First-principles data

We ran HSE06 on a neutral Sn-on-Co antisite defect in Co2La3Sn7 [P2/m] (24-atom supercell) and found that its density of states within about 0.4 eV of the Fermi level is 0.349 states/eV per atom. When Al on the In site in CsCl-type InRh (sublattice concentration 1/16) is calculated with LDA, the density of states within about 0.4 eV of the Fermi level is 0.516 states/eV per atom. We ran PBEsol on As on the P site (site 1 of 4) in Al5P4Sb [R3m] (sublattice concentration 1/12) and found that its density of states within about 0.4 eV of the Fermi level is 0.059 states/eV per atom. When cubic quadruple perovskite CaMn7O12 is calculated with r2SCAN (remark: not the ground state), the density of states within about 0.4 eV of the Fermi level is 0.150 states/eV per atom, the spin polarisation near the Fermi level is 99.84 % and the largest spin moment on one atom is 3.559 μB. We ran r2SCAN+rVV10 on Al3Cu2Ir2Ni [Cmm2] and found that its density of states within about 0.4 eV of the Fermi level is 0.486 states/eV per atom. When F on the O site (5-fold site) in GdFeO3-type lanthanum titanium trioxide (doped with 4.17% fluorine) is calculated with r2SCAN+SOC, the density of states within about 0.4 eV of the Fermi level is 0.498 states/eV per atom. We ran HISS on Nb on the Hf site in AuCu4Hf [F-43m] (sublattice concentration 1/4) and found that its density of states within about 0.4 eV of the Fermi level is 0.329 states/eV per atom. We ran PBEsol on GeTi3 [Pm-3n] and found that its density of states within about 0.4 eV of the Fermi level is 1.395 states/eV per atom.